Cs<sub>5</sub>AuBr<sub>4</sub> [I4/mmm] by TASK → reciprocal of the direction-averaged inverse hole effective mass 1.290 m_e
NaSrP [P-62m], cell parameters taken from NaBaP by r²SCAN → reciprocal of the direction-averaged inverse hole effective mass 0.371 m_e
scandium tantalate [I4<sub>1</sub>md] by LDA → reciprocal of the direction-averaged inverse hole effective mass 2.027 m_e
CdHgZnSe<sub>3</sub> [P3m1] by TASK → reciprocal of the direction-averaged inverse hole effective mass 0.245 m_e
Na4Hg4TeSe3 [Cm] by r²SCAN → reciprocal of the direction-averaged inverse hole effective mass 0.595 m_e, ω<sub>max</sub>(Γ) of the simulation cell 225.8 1/cm, energy relative to the composition-weighted average of NaHgSe and NaHgTe in their C2/m forms 3.079 meV per atom
Cu<sub>3</sub>Sc<sub>3</sub>SeS<sub>5</sub> [P31m] by optB88-vdW → reciprocal of the direction-averaged inverse hole effective mass 0.506 m_e
Ga2SiTe [I-42d] by GGA-PBEsol → reciprocal of the direction-averaged inverse hole effective mass 0.134 m_e, modulus of rigidity (Hill average) 32.33 GPa, E<sub>VRH</sub> 81.32 GPa, second-order elastic constant C<sub>11</sub> 85.43 GPa, second-order elastic constant C<sub>12</sub> 41.35 GPa
Te<sub>2</sub>As<sub>2</sub>S [R-3m] by TASK → reciprocal of the direction-averaged inverse hole effective mass 0.311 m_e
Rb<sub>4</sub>Li<sub>4</sub>Te<sub>3</sub>Se [I4mm] by r²SCAN (remark: doubtful) → reciprocal of the direction-averaged inverse hole effective mass 0.877 m_e
Ca2AlTaO6 [Fm-3m] by GGA-PBEsol (remark: doubtful) → reciprocal of the direction-averaged inverse hole effective mass 1.123 m_e
BaAg<sub>2</sub>SiSTe<sub>3</sub> [Cm] by GGA-PBEsol → reciprocal of the direction-averaged inverse hole effective mass 0.507 m_e, modulus of rigidity (Hill average) 9.68 GPa, E<sub>VRH</sub> 26.67 GPa, Voigt-Reuss-Hill Poisson ratio ν<sub>VRH</sub> 0.377, polycrystalline longitudinal sound velocity 2.939 km/s
CuAgZnGeS<sub>4</sub> [I-4] by GGA-PBEsol → reciprocal of the direction-averaged inverse hole effective mass 0.205 m_e, modulus of rigidity (Hill average) 27.50 GPa, E<sub>VRH</sub> 73.83 GPa, ω<sub>max</sub>(Γ) of the simulation cell 361.6 1/cm, energy relative to the composition-weighted average of Cu<sub>2</sub>ZnGeS<sub>4</sub> and Ag<sub>2</sub>ZnGeS<sub>4</sub> in their I-42m forms 7.532 meV per atom, Voigt-Reuss-Hill Poisson ratio ν<sub>VRH</sub> 0.342